Calculated properties

Formula & Case & Method & d_avg(Rh–O) [Å] & Shortest O···H contact between neighbouring molecules [Å] & Intermolecular d_min(H···H) [Å] & Shortest C···H contact between neighbouring molecules [Å] \\
\hline
solid Rh(C5H7O3)3 (C5H7O3 has SMILES COC(=O)C=C(C)[O-]) & hypothetical P-1 molecular crystal with 2 formula units in the primitive cell, packing taken from the Al analog & rev-vdW-DF2 & 2.009 & 2.32 & 2.09 & 2.85 \\